Compound & Symmetry & System & Method & Remark & Result \\
\hline
Ca$_{2}$Pt$_{3}$O$_{8}$ & #166 & Ca self-interstitial (Ca$_\text{i}$) & r²SCAN with HSE06 band edges & further charges may be stable & PL FWHM (300 K, electron capture, initial charge +1) 0.38 eV \\
Ga$_{7}$AlO$_{12}$ & #2 & interstitial H atom (H$_\text{i}$), in the growth regime where the defect forms most readily & r²SCAN with HSE06 band edges & - & E$_{f}$(q = +1, E$_{F}$ = E$_{VBM}$) -2.08 eV; E$_{f}$(q = -1, E$_{F}$ = E$_{VBM}$) 6.35 eV \\
(100) Cs$_{2}$ZnCl$_{4}$ surface & #62 & Cs-terminated, with 2 Cl, Cl, Zn and Cs beneath, from the bulk band edges & r²SCAN+rVV10 & - & valence band maximum below the vacuum level 7.07 eV \\
Rb2ThF6 & P-62m & interstitial F & r²SCAN with HSE06 band edges & - & charge-state transition level (+1/0) referenced to the VBM 1.16 eV; charge-state transition level (+1/0) under the CBM 7.56 eV; charge-state transition level (0/-1) referenced to the VBM 2.18 eV; charge-state transition level (0/-1) under the CBM 6.54 eV \\